Within transition-state theory on r2SCAN+rVV10, an isolated Pb adatom on H-covered Si(111) (H bound 1:1 to the top-layer Si atoms) (remark: this method missed its lab check on barriers; the search for paths was incomplete; it has partly or wholly broken a bond of the surface; assumes that the spin changes freely along the path) is found to have an adatom hop rate per path along the easy diffusion direction at 25 °C of 130 s⁻¹, an adatom hop rate per path along the easy diffusion direction at 100 °C of 17000 s⁻¹, an adatom hop rate per path along the easy diffusion direction at 250 °C of 4.3e+06 s⁻¹ and an adatom hop rate per path along the easy diffusion direction at 400 °C of 9.4e+07 s⁻¹.
A Ga atom (bonded to 1 F at 1.83 Å and 3 N at 1.92 to 1.93 Å; bonded to the added F; 1.1 Å into the Al0.25Ga0.75N from the interface at the Ga face (0001) of Al0.25Ga0.75N) at a Ga dangling bond (backed by three N) with added F (charge 0; 0.2 Å into the Al0.25Ga0.75N from the interface at the Ga face (0001) of Al0.25Ga0.75N) in a stack of Al2O3 on Al0.25Ga0.75N(0001) was studied in r2SCAN ΔSCF on HSE06 geometries (remark: atoms' shifts narrowly missed their lab check; one small model of the interface; the glass has partly ordered), where its ΔBE (Ga 2p, same atom, with defect minus without) equals 0.68 eV.
The band of the C-C stretch of CH3 bonded to C (the 3rd highest in wavenumber of 3 such; 2 modes per cell) at the reacting site after the step N-H* + Mo(NtBu)2(NMe2)2 → N-Mo(NtBu)2(NMe2)* + HNMe2 on β-Si3N4(0001) with 6.0 NH2 and 6.0 NH per nm² (1.5 nm² cell) was studied in DFT-PBEsol (remark: the product may have lower forms), where its average bond length for the stretching mode equals 1.532 Å.
gaseous OsO2Cl2 (name: dichlorodioxoosmium) was studied in binary-encounter-Bethe (BEB) theory on G0W0 levels//ωB97X-D3(BJ) (remark: not checked against measurements), where its σ_ion (total, electron impact, 10 eV) equals 0.00517 Å², its σ_ion (total, electron impact, 12 eV) equals 0.221 Å², its σ_ion (total, electron impact, 15 eV) equals 1.47 Å², its σ_ion (total, electron impact, 20 eV) equals 4.63 Å², its σ_ion (total, electron impact, 30 eV) equals 9.13 Å² and its σ_ion (total, electron impact, 50 eV) equals 13.1 Å².
A surface Co atom (bonded to 9 Co, and to Cl of the adsorbate; level with the adsorbate-free surface's top heavy atom; one of 8 alike) beside reacted InCl3 (split into In (on Co) and 3 × Cl (on Co)) on bare Co(0001) (coverage 1.19 per nm²) was studied in r2SCAN on r2SCAN+rVV10 geometries (remark: other products may be lower), where its Bader effective charge of cobalt in the ground state equals 0.15 e, its Bader atomic charge q(Co) in the core-hole final state, hole charge counted equals 0.02 e, its ground-state local spin moment of Co equals 1.87 μ_B and its spin magnetic moment localised on the cobalt site with the core-level vacancy present equals 0.53 μ_B.
Within DD-PBE0 + transition-state theory with r2SCAN prefactors, O vacancy in low-density a-InGaZnO4 (density 5.53 g/cm³) (model 3 (168 atoms/cell)) (remark: a learned potential made the glass; not checked against measurements; corrected for the glass's own relaxation) is found to have a log10 of the defect diffusion coefficient in cm²/s for charge state +2 at 100 °C of -18.2, a log10 of the defect diffusion coefficient in cm²/s for charge state +2 at 200 °C of -14.6, a log10 of the defect diffusion coefficient in cm²/s for charge state +2 at 300 °C of -12.4 and a log10 of the defect diffusion coefficient in cm²/s for charge state +2 at 400 °C of -10.8.
Within ωB97M-V/SMD//B3LYP-D4, OH⁻-induced rupture of the Si–Si bond in the model silicon cluster SiF3-SiF3 in water (extra explicit waters: 3, etchant: 1 M, mechanism: associative) (remark: this method missed its lab check) is found to have a ΔE_elec of the reactant complex vs. separated reactants of -28.4 kJ mol⁻¹, a ΔE_elec of TS1 (Si–O formation, H transfer) vs. separated reactants of -27.5 kJ mol⁻¹, an electronic energy of the first intermediate (adduct) relative to the separated reactants of -196.8 kJ mol⁻¹, a ΔE_el(TS2, Si–Si cleavage) vs. separated reactants of -157.5 kJ mol⁻¹, an electronic energy change from the isolated reactants to the second intermediate (bond cleaved, center bearing a new group) of -170.5 kJ mol⁻¹ and a third-intermediate electronic energy relative to separated reactants, after bond scission with a new group on the centre of -185.5 kJ mol⁻¹.
Within RPBE at r2SCAN's lattice, the P–Fe complex (P(N)–Fe(Ga)) in wurtzite GaN (0 charge state, C_3v configuration) is found to have a mean P–Ga distance (defect P to 3 Ga neighbours) of 2.217 Å.
Within r2SCAN with a full core hole, an O atom (neighbours Ga at 1.82 Å (which has 4 O), Ga at 1.83 Å (4 O), Zn at 2.03 Å (4 O)) in amorphous Ga-Zn-O with Ga:Zn = 2:1 (pristine, quenched model 3, 1 eV broadening, energies calibrated against the measured ZnO peak) (remark: such values missed their lab check; a learned potential made the glass) is found to have an O K-edge absorption onset at a cross section of 0.25 Mb of 532.52 eV, an absorption-weighted mean photon energy ⟨E⟩ at the O K edge from 528 to 548 eV of 538.79 eV, a location of the 1st of 4 maxima in the O K-edge absorption cross-section of 533.9 eV, an O K-edge photoabsorption peak location (no. 2 of 4) of 536.0 eV, an energy of the 3rd of 4 absorption maxima at the oxygen K edge of 539.7 eV and an O K-edge XAS peak position (4th of 4 peaks) of 544.7 eV.
one S atom on freestanding h-BN monolayer with a Stone–Thrower–Wales defect (incident from the upper side and resting where it lands, relaxed defect with inequivalent faces) was studied in HSE06-D3(BJ) on r2SCAN+rVV10 geometries (remark: bonds of the sheet break open; the atom heals the defect), where its computed electronic bandgap at the Gamma point (periodic sheet, 72 atoms) equals 4.27 eV.
the reaction Ru(CH2CHCHCH2)(PhEt)* → Ru(CH2CHCHCH)(PhEt)* + H* on Ru(0001) precovered with 7.5 CO per nm² (1.59 nm² cell, PhEt: ethylbenzene) was studied in rev-vdW-DF2 (remark: this method missed its lab check on clean surfaces' barriers; the clean surface was searched harder than the layer), where its E_TS(covered) − E_TS(clean), both relative to the gas phase equals 1.39 eV.
A freestanding 1.76-nm-thick (100)-oriented thin film of TaN in Fm-3m (thickness of 8 atomic planes) was studied in DFT-r2SCAN, where its relaxed interlayer spacing d_1,2 (layers numbered from the top) equals 2.247 Å, its relaxed interlayer spacing d_2,3 (layers numbered from the top) equals 2.258 Å and its relaxed interlayer spacing d_3,4 (layers numbered from the top) equals 2.268 Å.
Within rev-vdW-DF2, Ru(Me-amd)2(CO)2 adsorbed on Al-terminated RuAl(100) precovered with 13.6 H per nm² (1.61 nm² cell, Me-amd: N,N'-dimethylacetamidinate) is found to have a net Bader charge of the adsorbate of -2.00 e, an adsorption-induced work function shift Δφ of -1.23 eV and a top harmonic vibrational frequency of the adsorbed species of 3066 1/cm.
An ordered monolayer of the phosphonic acid C6H7O3P (R-PO(OH)2 → RPO3* + H2, R = phenyl) on clean Ir(111) (grafting density 4.49 molecules/nm², 2 per simulation cell) was studied in BEEF-vdW on rev-vdW-DF2 geometries (remark: this kind of calculation missed its lab check; such changes were mostly too negative), where its ΔΦ equals -1.81 eV.
lithium and scandium co-doped zinc blende ZnO, 16.7 at.% Li and 16.7 at.% Sc on the cation sublattice (σ = 0, single SQS configuration, Zn32Li8Sc8O48) was studied in DFT-PBEsol (remark: not checked against measurements), where its cell length a equals 4.564 Å.
Within DFT-PBEsol, molybdenum impurity at the Σ5 (210)[001] symmetric tilt boundary in fcc copper (on Cu sites, solute coverage 3.5 atoms/nm²) (remark: the functionals differ on the solute's moment) is found to have a magnetic moment of the Mo solute of 0.00 μ_B.
CH2CHCH2-precovered Rh(111) (3.0 CH2CHCH2 per nm²) with adsorbed CH3CHOH (periodic surface cell of 1.01 square nanometres) was studied in rev-vdW-DF2 (remark: this method missed its lab check on clean surfaces), where its formation energy E_f with respect to gaseous CH4, H2O and H2 equals 1.73 eV and its change in E_ads with respect to the pristine surface (positive = less strongly bound) equals 0.44 eV.
Within r2SCAN on HSE06 geometries, substitutional Ca on the Ga site (Ca(Ga)) in monoclinic Ga2O3 (charge +1, spin 1, on the Ga site with 6 O at a mean 2.00 Å, about C1 symmetry, nucleus: O with 2 Ga at 1.88 Å and 1 Ca at 2.24 Å, 3.45 Å from the atom with the most spin) (remark: in a test radical the isotropic part was over 25% off the all-electron value) is found to have a ¹⁷O A_iso of -48.6 MHz and an anisotropic part b of the ¹⁷O hyperfine interaction (A∥ = a_iso + 2b) of -41.1 MHz.
The ligand transfer O* + BBr3 → O-BBr2* + Br*, which hands Br to a top Mg atom (originally bonded to 5 O) on bare MgO(100) (1.41 nm² cell) was studied in ωB97M-V//r2SCAN+rVV10 (remark: not checked against measurements; the ligand ends on another atom; the saddle may be that of another motion), where its activation energy E_a, referenced to the adsorbed state equals 0.74 eV, its saddle-point energy relative to the separated reactants equals -1.71 eV and its backward reaction barrier equals 0.07 eV.
An O atom (bonded to 2 In, 1 Ga and 1 Zn; 2.81 Å from the defect) at interstitial H (charge -1; as a hydroxyl; nearest metals Zn at 2.4 Å, Ga at 2.4 Å, Zn at 2.4 Å, Zn at 2.7 Å and Ga at 3.1 Å) in amorphous In-Ga-Zn-O (In:Ga:Zn = 2:1:3) was studied in LAK on r2SCAN geometries (remark: such values missed their lab check; a learned potential made the glass; it may ionize in a larger cell; metals trap two of the electrons, and in HSE06 such forms are almost never as stable as charge +1), where its ¹⁷O quadrupolar coupling constant C_Q equals 3.27 MHz.
Within r2SCAN+rVV10//rev-vdW-DF2, the dissociation of adsorbed NbBr5 into adsorbed NbBr4 and Br on the I-covered, Si-terminated NbSi2(10-12) surface (5.2 I nm⁻²) (periodic surface cell of 1.53 square nanometres) (remark: the same calculation in rev-vdW-DF2 missed its lab check on clean surfaces' barriers; an adsorbed state may be short-lived; the saddle has no imaginary mode on a rigid slab; the surface itself rearranges; the layer rearranges into a higher form than its reference, and a lower one may exist) is found to have a barrier height from the adsorbed reactant to the transition state of 1.30 eV.
The etch step (*Ge)2(*GeH)Ge(SH) + H2O(g) + H2O(g) → (*Ge)(*GeH)Ge(OH)(SH) + *GeH + H2O(g) (H2O breaking the Ge-Ge back bond, with a second H2O as the proton's relay) on Ge(100)-(2×1) with one SH and one H on each dimer, all SH on the same side of the dimer row (one Ge atom whose starting neighbours are S at 2.26, Ge at 2.45, Ge at 2.46 and Ge at 2.50 Å, A = 1.28 nm²) was studied in transition-state theory on HSE06-D3(BJ)//r2SCAN+rVV10 (remark: r2SCAN+rVV10 missed its lab check on barriers), where its log10 of the kinetic constant in s⁻¹ for the adsorbed molecule passing over the barrier at 25 °C equals -24.0, its log10 of the kinetic constant in s⁻¹ for the adsorbed molecule passing over the barrier at 250 °C equals -8.9 and its log10 of the kinetic constant in s⁻¹ for the adsorbed molecule passing over the barrier at 600 °C equals -0.8.
The H–La complex (H(i)–La(Al)) in alpha-Al2O3 (ground-state configuration in each charge state) was studied in DFT-HSE06 (remark: not checked against measurements), where its lowest eigenvalue of the elastic dipole tensor in charge state -1, with the Fermi level at the VBM (positive for lattice expansion) equals 14.0 eV, its intermediate principal component of the defect elastic dipole in charge state -1, Fermi energy at the valence-band maximum, positive for a defect that expands the host equals 44.3 eV and its largest eigenvalue of the defect force-dipole tensor at charge -1, with the Fermi level at the valence band edge (positive when the defect expands the lattice) equals 58.0 eV.
An O atom (bonded to 3 In and 1 Ga; 2.85 Å from the defect) at an O vacancy holding one H (charge +1; as H on metal; the missing O was bonded to 2 In and 1 Ga; nearest metals Ga at 1.9 Å, In at 2.1 Å, In at 2.2 Å, In at 3.4 Å and In at 3.6 Å) in amorphous In-Ga-O with In:Ga = 2:1 was studied in DFT-r2SCAN (remark: such values missed their lab check; a learned potential made the glass), where its ¹⁷O quadrupolar coupling constant C_Q equals 2.34 MHz and its EFG asymmetry parameter η equals 0.69.